First-principles data

compound; space group; functional; V/N [Å³ per atom]
trigonal AgIn2SnBi; P3m1, #156; rVV10; 29.4